compound  system  theory  mean distance to the nearest neighbour [Å]  height between the outermost atoms [Å]  shortest distance from Hf to its first shell of neighbours [Å]  longest distance from Hf to its first shell of neighbours [Å]  transverse strain in the plane [%]
hafnium sulfide HfS2  2D sheet, uniaxial ε = +2% along the shortest lattice translation  PBEsol  2.522  2.862  2.522  2.539  -0.379